Calculations on orthorhombic Ca5In2Si2 in Cmce with r2SCAN meta-GGA yield a plasma energy of 2.13 eV, a root mean square (RMS) electron velocity on the Fermi surface of 2.82 ×10⁵ m/s, a ρλ of 36.8 ×10⁻¹⁶ Ω m², a minimum plasma energy ħω_p of 1.43 eV, a highest plasma frequency ω_p in any direction of 2.55 eV and a resistivity–mean free path product along the best axis of 27.0 ×10⁻¹⁶ Ω m².